Relaxed structures from a DFT study of a Ga dangling bond (backed by three N) near the interface of HfO2 on GaN(0001)

They can include metastable forms and reference structures, such as a clean host or a free molecule. Learned potentials proposed many of the starting structures, and made any amorphous part.

A reaction's end (Ga75H6Hf36N75O74), relaxed in r2SCAN:
266
Lattice="11.4785 0 0 -0.4415 11.47 0 0.3635 -0.1144 23.3649" pbc="T T T"
N 6.716 0.423 0.079
N 8.928 2.602 0.054
N 5.774 3.388 0.064
N 2.556 3.987 0.107
N 10.963 4.732 0.129
N 4.88 6.391 0.127
N 10.252 7.875 0.108
N 0.994 10.258 0.114
N 0.567 1.602 0.15
N 1.834 7.032 0.163
N 7.004 8.642 0.216
N 4.159 9.352 0.216
N 3.659 0.986 0.347
N 8.002 5.645 0.267
N 9.325 10.931 0.322
Ga 4.362 4.573 0.716
Ga 0.551 8.437 0.711
Ga 8.823 9.079 0.725
Ga 8.48 0.849 0.779
Ga 10.712 2.919 0.782
Ga 7.545 3.793 0.768
Ga 1.246 5.265 0.799
Ga 9.829 6.113 0.823
Ga 5.84 10.088 0.846
Ga 2.792 10.603 0.763
Ga 5.386 1.633 0.854
Ga 2.238 2.212 0.883
Ga 6.628 6.862 0.947
Ga 3.547 7.612 0.906
Ga -0.34 11.397 0.971
N 8.46 0.763 2.746
N 7.566 3.816 2.743
N 4.433 4.574 2.714
N 0.505 8.395 2.713
N 8.876 9.136 2.726
N 5.368 1.543 2.788
N 2.258 2.259 2.819
N 10.667 3.004 2.765
N 1.344 5.318 2.762
N 9.768 6.101 2.778
N 6.655 6.856 2.85
N 3.567 7.623 2.827
N 5.816 9.976 2.796
N 2.721 10.67 2.755
N -0.383 11.42 2.871
Ga 6.702 0.278 3.418
Ga 3.599 0.982 3.399
Ga 8.895 2.537 3.398
Ga 5.787 3.335 3.385
Ga 2.684 4.059 3.398
Ga 11.072 4.798 3.407
Ga 8.012 5.586 3.424
Ga 4.877 6.332 3.426
Ga 1.783 7.104 3.403
Ga 10.216 7.893 3.383
Ga 7.124 8.667 3.409
Ga 4.046 9.421 3.404
Ga 0.971 10.143 3.421
Ga 9.302 10.914 3.405
Ga 0.492 1.753 3.45
N 5.792 3.306 5.342
N 6.689 0.239 5.359
N 3.588 0.986 5.352
N 0.485 1.76 5.393
N 8.89 2.525 5.363
N 2.691 4.06 5.359
N 11.078 4.812 5.374
N 8.002 5.587 5.376
N 4.894 6.348 5.37
N 1.797 7.106 5.368
N 10.203 7.879 5.357
N 7.119 8.645 5.367
N 4.031 9.4 5.359
N 0.939 10.153 5.377
N 9.313 10.922 5.362
Ga 8.448 0.737 6
Ga 5.358 1.508 5.964
Ga 2.262 2.265 5.979
Ga 10.647 3.039 6.032
Ga 7.561 3.798 5.989
Ga 4.46 4.566 5.987
Ga 1.362 5.325 6.012
Ga 9.768 6.098 6.012
Ga 6.663 6.862 5.995
Ga 3.566 7.623 5.997
Ga 0.479 8.376 6.022
Ga 8.881 9.144 6.019
Ga 5.792 9.922 5.987
Ga 2.707 10.671 5.991
Ga 11.084 11.435 5.987
N 11.524 -0.021 7.94
N 5.367 1.485 7.903
N 2.264 2.261 7.925
N 7.567 3.786 7.94
N 4.469 4.561 7.929
N 5.777 9.912 7.933
N 2.696 10.665 7.938
N 8.447 0.721 7.952
N 10.655 3.042 8.007
N 1.363 5.322 7.982
N 9.759 6.09 7.981
N 6.653 6.857 7.952
N 3.559 7.617 7.961
N 0.463 8.369 7.988
N 8.876 9.146 7.986
Ga 3.602 0.988 8.531
Ga 5.786 3.264 8.529
Ga 6.675 0.21 8.581
Ga 0.517 1.744 8.595
Ga 8.876 2.497 8.582
Ga 2.713 4.037 8.554
Ga 7.98 5.581 8.576
Ga 4.884 6.342 8.59
Ga 1.802 7.107 8.616
Ga 7.087 8.649 8.591
Ga 4.023 9.402 8.591
Ga 0.921 10.174 8.562
Ga 9.337 10.937 8.611
Ga 11.08 4.839 8.655
Ga 10.175 7.862 8.656
N 6.686 0.191 10.529
N 3.626 0.983 10.452
N 5.789 3.239 10.452
N 2.751 4.018 10.492
N 7.944 5.566 10.521
N 7.056 8.659 10.531
N 4.007 9.404 10.546
N 0.91 10.182 10.496
N 0.548 1.753 10.569
N 8.879 2.471 10.551
N 4.853 6.34 10.556
N 1.777 7.101 10.601
N 9.361 10.95 10.574
N 11.088 4.851 10.675
N 10.147 7.854 10.651
Ga 7.523 3.76 11.049
Ga 2.36 2.243 11.123
Ga 10.656 3.018 11.082
Ga 4.514 4.516 11.139
Ga 6.637 6.878 11.126
Ga 0.452 8.435 11.131
Ga 2.684 10.7 11.086
Ga 8.419 0.668 11.188
Ga 5.376 1.478 11.152
Ga 1.465 5.259 11.169
Ga 3.551 7.644 11.193
Ga 8.811 9.176 11.182
Ga 11.564 -0.03 11.255
Ga 9.646 6.068 11.344
Ga 5.743 9.934 11.272
H 8.526 9.445 12.699
O 10.589 2.791 12.934
O 7.481 3.592 12.906
O 2.502 10.988 12.874
O 5.348 1.27 12.954
O 2.516 2.309 13.007
O 4.863 4.254 12.954
O 2.134 5.257 12.959
O 6.433 6.914 12.971
O 0.672 8.631 12.989
O 0.312 0.06 13.125
O 8.298 0.601 13.115
O 9.078 5.973 13.098
O 3.408 7.854 13.078
O 5.636 9.917 13.127
H 9.198 8.654 13.459
Hf 8.813 2.463 13.924
Hf 1.571 7.036 13.886
Hf 0.706 1.927 13.972
Hf 6.595 5.12 14.076
Hf 3.913 0.821 14.157
Hf 5.154 8.035 14.187
O 9.627 8.284 14.273
Hf 3.472 4.378 14.396
Hf 1.24 10.183 14.355
O 4.801 6.046 14.636
O 11.453 5.961 14.636
Hf 6.889 11.071 14.676
H 10.011 9.03 14.777
Hf 9.474 6.252 15.029
O 6.804 9.005 14.991
O 8.842 4.111 15.069
O 1.824 0.774 15.177
O 1.538 3.406 15.151
O 3.077 10.459 15.189
O 10.459 1.839 15.362
O 2.459 5.928 15.413
O 3.99 2.513 15.47
O 1.47 8.275 15.485
O 5.566 0.389 15.551
O 7.762 1.687 15.558
O 7.476 6.388 15.636
O 6.03 4.102 15.74
O 11.224 10.064 15.743
O 8.567 10.675 15.87
O 4.299 8.383 16.125
Hf 0.722 4.91 16.287
O 9.697 7.84 16.641
Hf 10.739 0.175 16.669
Hf 6.009 2.234 16.697
Hf 7.808 8.774 16.693
O 10.042 5.209 16.817
Hf 9.361 3.137 16.901
Hf 4.203 10.386 16.866
Hf 2.508 2.21 17.048
Hf 2.987 7.126 17.009
O 6.257 10.183 17.13
O 2.463 4.34 17.318
O 4.643 5.841 17.301
Hf 0.031 8.58 17.261
Hf 6.66 5.48 17.414
O 11.449 3.485 17.483
O 0.757 6.559 17.48
O 0.874 1.13 17.587
O 7.526 3.482 17.593
O 3.562 0.517 17.721
O 2.106 8.91 17.878
O 9.795 1.417 18.027
O 6.784 7.529 17.965
O 4.42 2.818 18.123
O 10.666 10.228 18.205
O 6.149 0.936 18.354
O 8.21 9.558 18.675
Hf 3.819 4.719 18.803
Hf 10.412 5.733 18.802
O 8.453 5.916 18.75
O 4.455 9.871 18.869
O 3.062 6.706 19.076
Hf 11.521 2.271 19.165
O 10.719 7.705 19.183
Hf 6.413 10.589 19.158
O 2.074 2.826 19.317
O 5.867 4.869 19.256
O 10.11 3.805 19.535
Hf 4.359 1.12 19.628
Hf 2.892 8.923 19.734
Hf 7.84 7.606 19.761
Hf 9.673 10.481 19.948
O 11.435 0.572 20.304
O 8.394 0.181 20.432
O 2.389 10.721 20.379
O 6.445 8.974 20.495
O 5.569 2.503 20.695
O 5.749 0.066 20.753
O 1.324 5.178 20.836
O 1.428 7.953 20.927
O 3.887 4.685 20.953
O 10.03 5.942 21.03
O 9.075 8.715 20.96
O 4.046 7.899 21.105
O 7.947 3.45 21.233
Hf 6.138 4.404 21.163
O 6.868 6.468 21.196
O 2.953 1.52 21.285
O 11.623 2.87 21.256
Hf 10.899 7.838 21.301
O 11.166 9.881 21.27
Hf 2.095 3.363 21.43
Hf 7.125 1.35 21.499
Hf 2.666 6.443 21.471
Hf 1.458 -0.049 21.608
Hf 9.98 3.978 21.604
Hf 5.773 8.047 22.099
H 8.264 5.77 22.641
H 3.98 0.975 22.694
H 9.792 10.815 22.675

A reaction's end (Ga75H6Hf36N75O74), relaxed in r2SCAN:
266
Lattice="11.4785 0 0 -0.4415 11.47 0 0.3635 -0.1144 23.3649" pbc="T T T"
N 6.714 0.422 0.082
N 8.941 2.602 0.066
N 5.774 3.378 0.066
N 2.558 3.977 0.107
N 10.971 4.727 0.132
N 4.882 6.383 0.124
N 1.828 7.025 0.13
N 10.247 7.874 0.105
N 0.992 10.255 0.11
N 0.563 1.592 0.172
N 6.995 8.639 0.212
N 4.157 9.348 0.216
N 8.003 5.641 0.272
N 9.323 10.927 0.324
N 3.663 0.98 0.364
Ga 4.363 4.569 0.712
Ga 0.552 8.431 0.699
Ga 8.814 9.078 0.719
Ga 8.479 0.848 0.778
Ga 10.723 2.916 0.801
Ga 7.545 3.791 0.77
Ga 1.253 5.266 0.79
Ga 9.831 6.109 0.819
Ga 5.835 10.083 0.841
Ga 2.79 10.599 0.763
Ga 5.387 1.629 0.864
Ga 2.238 2.204 0.888
Ga 6.626 6.861 0.945
Ga 3.538 7.605 0.888
Ga -0.342 11.388 0.979
N 8.462 0.769 2.747
N 7.568 3.821 2.746
N 4.434 4.578 2.712
N 0.505 8.399 2.706
N 8.875 9.142 2.724
N 5.371 1.548 2.797
N 2.259 2.263 2.825
N 10.669 3.011 2.777
N 1.347 5.324 2.757
N 9.77 6.107 2.776
N 6.656 6.861 2.849
N 3.565 7.626 2.816
N 5.817 9.982 2.796
N 2.72 10.673 2.757
N -0.383 11.421 2.878
Ga 6.704 0.281 3.42
Ga 3.6 0.986 3.399
Ga 8.895 2.543 3.4
Ga 5.789 3.342 3.386
Ga 2.686 4.066 3.394
Ga 11.075 4.808 3.407
Ga 8.014 5.594 3.423
Ga 4.877 6.339 3.42
Ga 1.784 7.11 3.398
Ga 10.216 7.9 3.378
Ga 7.124 8.672 3.407
Ga 4.047 9.424 3.397
Ga 0.972 10.145 3.421
Ga 9.301 10.918 3.407
Ga 0.494 1.756 3.453
N 5.795 3.321 5.342
N 6.693 0.251 5.363
N 3.591 0.999 5.352
N 0.487 1.772 5.395
N 8.892 2.539 5.367
N 2.693 4.075 5.356
N 11.079 4.83 5.374
N 8.005 5.604 5.376
N 4.897 6.363 5.367
N 1.798 7.121 5.365
N 10.204 7.895 5.356
N 7.122 8.658 5.367
N 4.034 9.412 5.355
N 0.94 10.166 5.379
N 9.314 10.935 5.366
Ga 11.526 -0.021 5.99
Ga 8.452 0.752 6.004
Ga 5.361 1.523 5.96
Ga 2.265 2.279 5.974
Ga 10.651 3.054 6.028
Ga 7.565 3.816 5.986
Ga 4.462 4.581 5.982
Ga 1.364 5.34 6.006
Ga 9.77 6.118 6.014
Ga 6.665 6.876 5.994
Ga 3.568 7.637 5.992
Ga 0.479 8.39 6.021
Ga 8.882 9.159 6.021
Ga 5.794 9.932 5.986
Ga 2.71 10.684 5.987
N 11.526 0.001 7.945
N 5.372 1.507 7.901
N 2.267 2.283 7.92
N 7.573 3.816 7.936
N 4.473 4.582 7.925
N 5.781 9.926 7.934
N 2.7 10.688 7.934
N 8.454 0.745 7.96
N 10.663 3.066 8.002
N 1.365 5.343 7.975
N 9.762 6.123 7.988
N 6.657 6.88 7.955
N 3.561 7.637 7.955
N 0.463 8.394 7.988
N 8.876 9.172 7.992
Ga 3.604 1.012 8.525
Ga 5.795 3.289 8.522
Ga 2.715 4.059 8.544
Ga 6.677 0.227 8.571
Ga 0.523 1.769 8.594
Ga 8.883 2.53 8.572
Ga 11.081 4.864 8.647
Ga 7.983 5.608 8.583
Ga 4.886 6.364 8.586
Ga 1.802 7.13 8.606
Ga 7.092 8.668 8.602
Ga 4.024 9.421 8.585
Ga 0.927 10.198 8.562
Ga 9.343 10.957 8.62
Ga 10.176 7.898 8.667
N 3.628 1.017 10.446
N 5.805 3.271 10.445
N 6.69 0.207 10.517
N 8.889 2.521 10.536
N 2.753 4.05 10.479
N 7.953 5.605 10.533
N 4.005 9.426 10.539
N 0.92 10.215 10.495
N 0.556 1.783 10.569
N 4.856 6.366 10.554
N 1.775 7.127 10.586
N 7.067 8.681 10.55
N 9.367 10.982 10.598
N 11.084 4.888 10.666
N 10.146 7.919 10.673
Ga 8.422 0.728 11.146
Ga 5.382 1.507 11.127
Ga 2.368 2.281 11.13
Ga 10.668 3.051 11.082
Ga 7.532 3.798 11.059
Ga 4.516 4.538 11.122
Ga 1.459 5.289 11.148
Ga 6.634 6.902 11.141
Ga 0.466 8.47 11.132
Ga 2.693 10.733 11.084
Ga 3.544 7.666 11.181
Ga 8.805 9.238 11.217
Ga 11.58 0 11.261
Ga 9.659 6.125 11.335
Ga 5.738 9.949 11.26
O 5.376 1.305 12.92
O 10.632 2.827 12.933
O 7.525 3.689 12.921
O 4.843 4.26 12.939
O 2.088 5.264 12.947
O 2.526 11.031 12.87
O 8.292 0.74 13.044
O 2.53 2.4 13.013
O 6.412 6.955 12.99
O 0.7 8.648 12.986
O 8.327 9.584 13.013
O 0.348 0.073 13.127
O 9.142 6.198 13.101
O 3.375 7.848 13.065
O 5.568 9.905 13.121
H 7.985 8.738 13.34
H 10.098 8.169 13.809
Hf 8.853 2.518 13.93
Hf 1.548 7.036 13.901
Hf 0.726 1.917 13.982
Hf 6.512 5.138 14.088
Hf 3.995 0.807 14.165
Hf 5.072 8.028 14.213
Hf 3.391 4.336 14.338
Hf 1.28 10.198 14.366
Hf 7.018 10.926 14.425
H 10.024 8.523 14.46
O 4.738 6.04 14.624
O 11.441 5.976 14.663
O 6.763 8.936 15.013
O 1.933 0.794 15.146
O 8.972 4.167 15.055
Hf 9.455 6.221 15.058
O 1.534 3.394 15.19
O 3.157 10.427 15.157
O 10.509 1.819 15.342
O 4.032 2.512 15.445
O 2.437 5.902 15.422
O 5.706 0.358 15.489
O 1.475 8.274 15.487
O 7.885 1.821 15.617
O 7.455 6.358 15.617
O 6.072 4.099 15.751
O -0.143 10.144 15.804
O 8.54 10.668 15.84
O 4.282 8.369 16.165
Hf 0.704 4.915 16.314
O 9.67 7.909 16.423
Hf 10.694 0.163 16.66
Hf 6.061 2.207 16.669
Hf 7.783 8.801 16.716
Hf 4.272 10.411 16.849
Hf 9.332 3.121 16.913
O 10.012 5.245 16.868
Hf 2.528 2.191 17.016
Hf 2.965 7.11 17.028
Hf 0.007 8.595 17.238
O 6.262 10.121 17.208
O 4.64 5.823 17.3
O 2.427 4.334 17.362
Hf 6.665 5.459 17.43
O 0.86 1.156 17.537
O 11.408 3.529 17.539
O 0.733 6.566 17.5
O 7.526 3.479 17.635
O 3.576 0.508 17.669
O 2.03 8.876 17.905
O 9.798 1.419 18.035
O 6.829 7.491 17.968
O 4.445 2.82 18.091
O 10.632 10.219 18.206
O 6.123 0.903 18.326
O 8.211 9.545 18.701
Hf 3.826 4.702 18.798
Hf 10.422 5.664 18.849
O 8.45 5.851 18.803
O 4.417 9.877 18.863
O 3.078 6.706 19.086
Hf 11.542 2.25 19.162
O 10.552 7.681 19.153
Hf 6.393 10.566 19.2
O 2.145 2.704 19.31
O 5.865 4.872 19.265
Hf 4.335 1.148 19.597
O 10.099 3.744 19.592
Hf 2.863 8.943 19.728
Hf 7.889 7.581 19.756
Hf 9.653 10.475 19.962
O 11.407 0.569 20.31
O 8.369 0.174 20.442
O 2.337 10.735 20.351
O 6.432 8.932 20.476
O 5.556 2.51 20.675
O 1.351 5.124 20.719
O 5.716 0.074 20.75
O 1.371 7.916 20.871
O 3.895 4.685 20.959
O 9.047 8.73 21.01
O 10.056 5.91 21.066
O 4.006 7.92 21.126
Hf 6.147 4.408 21.166
O 6.883 6.457 21.202
O 2.964 1.495 21.333
O 11.67 2.855 21.269
O 7.939 3.43 21.254
Hf 10.86 7.836 21.305
O 11.163 9.874 21.263
Hf 2.135 3.343 21.427
Hf 2.638 6.435 21.41
Hf 7.098 1.351 21.501
Hf 1.439 -0.041 21.615
Hf 9.993 3.935 21.635
Hf 5.764 8.027 22.087
H 8.267 5.76 22.644
H 3.979 0.968 22.709
H 9.792 10.813 22.678

A reaction's end (Ga75H6Hf36N75O74), relaxed in r2SCAN:
266
Lattice="11.4785 0 0 -0.4415 11.47 0 0.3635 -0.1144 23.3649" pbc="T T T"
N 6.715 0.419 0.072
N 8.946 2.604 0.073
N 5.772 3.376 0.076
N 2.567 3.974 0.12
N 10.976 4.729 0.147
N 4.893 6.376 0.112
N 1.837 7.027 0.132
N 10.254 7.872 0.092
N 0.999 10.252 0.108
N 0.568 1.587 0.173
N 7.005 8.636 0.204
N 4.167 9.345 0.211
N 8.012 5.634 0.258
N 9.328 10.926 0.322
N 3.668 0.974 0.362
Ga 4.367 4.566 0.723
Ga 0.556 8.428 0.697
Ga 8.822 9.074 0.716
Ga 8.481 0.846 0.77
Ga 10.731 2.911 0.806
Ga 7.543 3.785 0.774
Ga 1.259 5.265 0.794
Ga 9.837 6.114 0.821
Ga 5.844 10.08 0.839
Ga 2.798 10.593 0.762
Ga 5.391 1.624 0.867
Ga 2.243 2.196 0.891
Ga 6.632 6.857 0.936
Ga 3.554 7.601 0.883
Ga -0.337 11.384 0.98
N 8.465 0.759 2.74
N 7.572 3.811 2.745
N 4.442 4.568 2.717
N 0.512 8.388 2.701
N 8.881 9.131 2.717
N 5.377 1.537 2.797
N 2.266 2.251 2.825
N 10.675 2.999 2.778
N 1.355 5.314 2.757
N 9.774 6.098 2.774
N 6.664 6.851 2.84
N 3.576 7.615 2.809
N 5.825 9.972 2.791
N 2.728 10.663 2.752
N -0.377 11.411 2.876
Ga 6.711 0.27 3.42
Ga 3.607 0.974 3.401
Ga 8.9 2.531 3.399
Ga 5.795 3.33 3.39
Ga 2.693 4.053 3.396
Ga 11.081 4.796 3.401
Ga 8.019 5.582 3.42
Ga 4.886 6.328 3.419
Ga 1.795 7.1 3.393
Ga 10.223 7.891 3.376
Ga 7.13 8.661 3.402
Ga 4.055 9.413 3.393
Ga 0.98 10.134 3.417
Ga 9.305 10.909 3.401
Ga 0.501 1.745 3.454
N 5.802 3.301 5.344
N 10.212 7.878 5.348
N 4.042 9.396 5.348
N 6.698 0.233 5.361
N 3.599 0.982 5.351
N 0.493 1.756 5.394
N 8.896 2.52 5.364
N 2.703 4.054 5.354
N 11.087 4.809 5.365
N 8.011 5.582 5.37
N 4.907 6.343 5.363
N 1.811 7.102 5.357
N 7.126 8.64 5.361
N 0.949 10.152 5.371
N 9.318 10.919 5.356
Ga 8.456 0.732 6.004
Ga 5.368 1.503 5.966
Ga 2.272 2.259 5.977
Ga 10.654 3.035 6.026
Ga 7.571 3.795 5.991
Ga 4.471 4.562 5.983
Ga 1.372 5.319 5.997
Ga 9.777 6.095 6.001
Ga 6.675 6.857 5.992
Ga 3.582 7.62 5.986
Ga 0.491 8.373 6.006
Ga 8.887 9.142 6.01
Ga 5.8 9.916 5.986
Ga 2.72 10.666 5.985
Ga 11.088 11.431 5.982
N 11.525 -0.02 7.933
N 5.376 1.482 7.907
N 2.273 2.256 7.922
N 7.579 3.786 7.943
N 4.483 4.557 7.925
N 6.67 6.852 7.949
N 3.582 7.616 7.946
N 5.786 9.908 7.934
N 2.711 10.666 7.93
N 8.454 0.716 7.956
N 10.661 3.04 8
N 1.374 5.313 7.961
N 9.771 6.088 7.966
N 0.483 8.371 7.966
N 8.881 9.146 7.973
Ga 3.611 0.985 8.536
Ga 5.799 3.26 8.531
Ga 2.724 4.034 8.542
Ga 0.933 10.181 8.539
Ga 6.682 0.205 8.585
Ga 0.523 1.745 8.587
Ga 8.885 2.493 8.581
Ga 11.09 4.837 8.639
Ga 7.998 5.58 8.579
Ga 4.901 6.338 8.585
Ga 1.825 7.098 8.579
Ga 10.19 7.867 8.623
Ga 7.097 8.644 8.592
Ga 4.032 9.4 8.592
Ga 9.342 10.928 8.616
N 6.689 0.186 10.535
N 3.628 0.986 10.459
N 5.807 3.234 10.456
N 2.763 4.019 10.478
N 7.978 5.569 10.532
N 4.876 6.333 10.549
N 1.812 7.085 10.545
N 7.06 8.651 10.533
N 0.916 10.2 10.467
N 0.549 1.762 10.561
N 8.886 2.466 10.55
N 10.179 7.869 10.594
N 4.009 9.405 10.551
N 9.361 10.933 10.584
N 11.099 4.851 10.658
Ga 7.541 3.762 11.048
Ga 0.493 8.425 11.042
Ga 2.36 2.252 11.12
Ga 10.659 3.022 11.082
Ga 4.526 4.511 11.125
Ga 1.473 5.263 11.137
Ga 6.657 6.869 11.132
Ga 2.681 10.7 11.095
Ga 11.567 -0.022 11.235
Ga 8.425 0.661 11.186
Ga 5.378 1.475 11.166
Ga 3.566 7.635 11.182
Ga 8.821 9.147 11.199
Ga 9.693 6.108 11.312
Ga 5.747 9.928 11.274
H 8.564 9.222 12.73
O 10.571 2.809 12.938
O 7.518 3.636 12.912
O 4.847 4.226 12.947
O 2.092 5.251 12.943
O 0.843 8.598 12.856
O 2.44 11.002 12.875
O 5.323 1.247 12.962
O 2.493 2.381 13.008
O 6.443 6.866 12.979
O 0.299 0.122 13.112
O 8.3 0.594 13.115
O 9.233 6.251 13.089
O 3.462 7.8 13.067
O 5.637 9.911 13.139
H 9.857 9.15 13.351
Hf 8.81 2.455 13.937
Hf 1.573 7.041 13.883
Hf 0.701 1.966 13.984
Hf 6.525 5.084 14.102
Hf 3.866 0.787 14.166
Hf 5.174 7.999 14.182
O 10.354 9.209 14.189
Hf 3.402 4.353 14.344
Hf 1.089 10.16 14.314
O 4.768 6.005 14.638
O 11.45 5.976 14.66
Hf 6.858 11.06 14.659
H 9.742 9.714 14.768
Hf 9.46 6.246 15.033
O 6.874 8.984 14.952
O 8.876 4.139 15.056
O 1.868 0.863 15.16
O 1.497 3.437 15.194
O 2.991 10.428 15.18
O 10.448 1.89 15.409
O 3.995 2.534 15.439
O 2.458 5.925 15.422
O 1.358 8.273 15.448
O 5.519 0.364 15.537
O 7.729 1.66 15.531
O 7.453 6.369 15.62
O 6.056 4.087 15.784
O 8.638 10.676 15.826
O 4.3 8.36 16.092
O 0.06 10.303 16.055
Hf 0.716 4.965 16.318
O 9.691 7.938 16.395
Hf 6.006 2.209 16.691
Hf 7.795 8.787 16.697
Hf 10.724 0.22 16.754
O 10.013 5.273 16.827
Hf 4.14 10.367 16.825
Hf 9.381 3.186 16.923
Hf 2.538 2.22 17.01
Hf 3.008 7.1 17.024
O 6.251 10.201 17.072
O 2.445 4.342 17.349
O 4.652 5.832 17.319
Hf 0.029 8.609 17.259
Hf 6.673 5.451 17.434
O 0.784 6.601 17.5
O 0.852 1.273 17.589
O 7.547 3.453 17.597
O 3.547 0.514 17.708
O 11.392 3.683 17.68
O 2.121 8.904 17.85
O 6.821 7.507 17.956
O 9.813 1.489 18.084
O 4.432 2.823 18.088
O 10.606 10.233 18.273
O 6.131 0.938 18.356
O 8.185 9.571 18.671
Hf 3.818 4.699 18.821
O 8.453 5.853 18.775
O 4.457 9.821 18.819
Hf 10.427 5.631 18.86
O 3.083 6.703 19.09
O 10.583 7.655 19.139
Hf 6.375 10.583 19.133
Hf 11.536 2.304 19.231
O 5.867 4.845 19.266
O 2.168 2.794 19.363
Hf 4.308 1.155 19.623
O 10.046 3.743 19.657
Hf 7.882 7.589 19.742
Hf 2.885 8.943 19.718
Hf 9.627 10.502 19.993
O 11.401 0.595 20.347
O 2.356 10.739 20.334
O 8.341 0.186 20.428
O 6.445 8.956 20.468
O 5.692 0.061 20.729
O 5.515 2.516 20.702
O 1.333 5.157 20.762
O 1.385 7.943 20.858
O 3.89 4.711 20.975
O 9.053 8.728 20.982
O 10.038 5.923 21.062
O 4.018 7.935 21.119
Hf 6.137 4.415 21.185
O 6.88 6.466 21.18
O 2.938 1.492 21.343
O 11.665 2.892 21.306
O 7.911 3.426 21.274
Hf 10.87 7.838 21.285
O 11.156 9.879 21.269
Hf 2.643 6.454 21.419
Hf 7.068 1.343 21.489
Hf 2.135 3.365 21.451
Hf 1.448 -0.049 21.62
Hf 9.969 3.951 21.68
Hf 5.778 8.044 22.073
H 8.271 5.767 22.634
H 3.983 0.964 22.709
H 9.81 10.81 22.677
